Simulation summary

[r2SCAN meta-GGA] yttrium hafnium nitride (YHf2N3) (P-3m1, #164), (0001)-oriented surface, terminated by half a layer of Y, with N beneath: electron work function = 3.6 eV